Computed values

Rh impurity in the bcc-Mo Σ3(110) twist GB, 1 solute atom per 0.84 nm² by r²SCAN (remark: not checked against measurements) → solute energy at the most stable free-surface site on either side of the fracture, relative to substitutional solution in bulk Mo (negative = segregates) -0.94 eV